Computed values

Within r²SCAN+D3(BJ), CdHg$_{3}$O$_{4}$ (Pm) (remark: doubtful: the cell and its end members may not have kept one structure) is found to have an energy of mixing from HgO and CdO in the Pnma structure of 42.40 meV/atom.